First-principles data

- Ge vacancy near the SiO$_2$/Ge(001) interface, 3.4 Å into the Ge from interface 1, at a site bonded to 4 Ge: hybrid DFT (HSE06) (remark: one site in one model) net spin moment of the cell at charge -4 0.00 μB, closest Ge–Ge distance across the vacancy at charge -4 3.12 Å
- V_O–H pair near the monoclinic HfO$_2$(001)/amorphous SiO$_2$ heterointerface, 1.5 Å into the monoclinic HfO2 from interface 1: hybrid DFT (HSE06) (remark: one site in one model) net spin moment of the cell at charge +1 0.00 μB, nearest-neighbor distance of the H atom, to Hf, charge state +1 2.075 Å, IAO partial charge on H (charge state +1) -0.37 e
- near-interface H interstitial in nitrided SiO$_2$/4H-SiC on the polar faces, 0.2 Å into the amorphous SiO2 from interface 2, the C face, (000-1), of 4H-SiC against nitrided SiO2, bonded to 1 N at charge +1, bonded to 1 C at charge -1: hybrid DFT (HSE06) (remark: one site in one model) net spin moment of the cell at charge +1 0.00 μB, nearest-neighbor distance of the H atom, to N, charge state +1 1.029 Å, IAO partial charge on H (charge state +1) 0.34 e
- near-interfacial O_i defect in an a-SiO$_2$/a-InGaZnO$_4$ stack, 1.8 Å into the amorphous InGaZnO4 from interface 1, bonded to 1 In + 1 Si + 1 Zn at charge +2, bonded to 1 In + 1 Si + 1 Zn at charge -2: hybrid DFT (HSE06) (remark: one site in one model; the defect moves or rebonds away from this site) net spin moment of the cell at charge +1 1 μB, nearest-neighbor distance of the O atom, to Si, charge state +1 1.648 Å, IAO partial charge on O (charge state +1) -0.98 e, maximum on-site spin moment from Hirshfeld partitioning, on O, charge state +1 0.48 μB
- (V_O + F) complex near the SiO$_2$/Si$_{0.25}$Ge$_{0.75}$(001) interface, Si$_{0.25}$Ge$_{0.75}$ relaxed, 0.0 Å into the amorphous SiO2 from interface 1: hybrid DFT (HSE06) (remark: one site in one model; its depth differs with its charge) net spin moment of the cell at charge 0 1 μB, nearest-neighbor distance of the F atom, to Si, charge state 0 1.591 Å, IAO partial charge on F (charge state 0) -0.54 e, maximum on-site spin moment from Hirshfeld partitioning, on Si, charge state 0 0.53 μB
- N replacing O near the interface of an amorphous HfO$_2$ layer on amorphous InGa$_3$Zn$_2$O$_8$, 0.1 Å into the amorphous InGa3Zn2O8 from interface 1, at a site bonded to 2 Hf + 1 In: hybrid DFT (HSE06) (remark: one site in one model) net spin moment of the cell at charge -1 0.00 μB, nearest-neighbor distance of the N atom, to Zn, charge state -1 1.917 Å, IAO partial charge on N (charge state -1) -1.14 e
- substitutional tungsten (W_Zn) with additional hydrogen near the a-HfO$_2$/a-InGaZn$_4$O$_7$ heterointerface, 2.7 Å into the amorphous InGaZn4O7 from interface 1: hybrid DFT (HSE06) (remark: one site in one model) net spin moment of the cell at charge +2 1 μB, maximum on-site spin moment from Hirshfeld partitioning, on W, charge state +2 0.79 μB
- one H atom on free-standing single-layer 1H-MoS$_2$ with an opposite-face S divacancy of minimal separation, at the transition state for passing through: HSE06-D3(BJ) on r2SCAN+rVV10 geometries net spin magnetic moment μ$_s$ 1 μB, magnitude of the largest atomic moment opposing the main one, in its PAW sphere 0.12 μB, largest site-projected magnetic moment, absolute value within its PAW sphere 0.67 μB, computed Γ-point energy gap E$_g$ in a supercell with 79 sheet atoms 1.15 eV
- O vacancy near the a-Al$_2$O$_3$/c-In$_2$O$_3$(001) (bixbyite) interface, 5.1 Å into the amorphous Al2O3 from interface 2, at a site bonded to 3 Al: hybrid DFT (HSE06) (remark: one site in one model) net spin moment of the cell at charge +1 1 μB, closest Al–Al distance across the vacancy at charge +1 3.02 Å, maximum on-site spin moment from Hirshfeld partitioning, on Al, charge state +1 0.35 μB
- substitutional nitrogen (N_O) with additional hydrogen near the a-Al$_2$O$_3$/a-In$_3$GaZn$_2$O$_8$ heterointerface, 0.1 Å into the amorphous In3GaZn2O8 from interface 1: hybrid DFT (HSE06) (remark: one site in one model; the passivant doesn't stay bonded at the defect; its depth differs with its charge) net spin moment of the cell at charge +6 0.00 μB
- missing arsenic atom near the interface of In$_{0.5}$Ga$_{0.5}$As coherently grown on InP(001), 6.6 Å into the In0.5Ga0.5As from interface 1, at a site bonded to 2 Ga + 2 In: hybrid DFT (HSE06) (remark: one site in one model) net spin moment of the cell at charge 0 1 μB, closest In–In distance across the vacancy at charge 0 3.02 Å, maximum on-site spin moment from Hirshfeld partitioning, on Ga, charge state 0 0.34 μB
- one Ne atom on free-standing graphene with a trivacancy, in its physisorption well: rev-vdW-DF2 on r2SCAN+rVV10 geometries net spin magnetic moment μ$_s$ 1 μB